Calculated properties

Q: What does DD-PBE0 on HSE06 geometries give for a phosphorus-on-nitrogen substitution in beta-N₄Si₃ (space group P6₃/m) (charge +1, spin 1/2, on the N site with 3 Si at a mean 1.73 Å, about C3h symmetry, nucleus: N with 3 Si at 1.73 Å, 5.77 Å from the atom with the most spin, mean of 2 alike) (remark: this charge is never the stable one)?
A: The isotropic ¹⁴N hyperfine coupling a is 0.51 MHz, the axial ¹⁴N hyperfine coupling b (A∥ = a + 2b) is 0.33 MHz, the quadrupole coupling eQVzz/h of ¹⁴N is -2.22 MHz and the net spin on the atom (in its Voronoi cell) is 0.005 electrons.